Simulation summary

1. In5GaN6 (P3m1), neutral Ga interstitial, 36-atom cell, from the pure elements: GGA-PBEsol energy of formation 3.24 eV
2. hafnium oxide (P4₂/nmc, tetragonal), (100) facet, 3.6 Å film: revPBE calculated E_gap 3.95 eV; vs measured: bulk HfO2 (phase not stated): band gap = 5.68 eV